First-principles data

PET-MAD-S 1.6 (machine-learned potential) gives the (110) surface of AgSn2 (I4/mmm) (4.6 Å film) a γ_surf of 0.4 J m⁻². LDA (VWN) gives the (110) surface plane of galena (PbS) (Fm-3m) (d_slab = 10.6 Å) (remark: doubtful: it includes the strain energy of another functional's geometry) a γ_surf of 0.6 J m⁻². MACE-MPA-0 (machine-learned potential) gives the (010) surface plane of brookite TiO2 (Pbca) (d_slab = 13.8 Å) a γ_surf of 0.8 J m⁻². As measured, TiO2 (brookite, Pbca) has a mean surface energy of 1 J/m² (calorimetry). DFT-PBEsol predicts that the (11-20) surface plane of Li2Si (R-3m) (d_slab = 8.6 Å) has a γ_surf of 0.7 J m⁻². PBE+D3(BJ) gives the (100) surface plane of K4OI2 (I4/mmm) (d_slab = 5.4 Å) (remark: doubtful: it includes the strain energy of another functional's geometry) a γ_surf of 0.3 J m⁻². DFT-PBEsol predicts that the (110) surface plane of WP (I41md) (d_slab = 5.7 Å) has a γ_surf of 2.2 J m⁻². PET-MAD-S 1.6 (machine-learned potential) predicts that the (11-20) surface of AlB2N3 (P3m1) (6.9 Å film) has a γ_surf of 1.4 J m⁻². DFT (LDA) gives the (001) surface of α-cristobalite SiO2 (P41212) (7.0 Å film) (remark: doubtful: it includes the strain energy of another functional's geometry) a γ_surf of 2.3 J m⁻². As measured, SiO2 (phase not stated) has a mean surface energy of 0.287 J/m².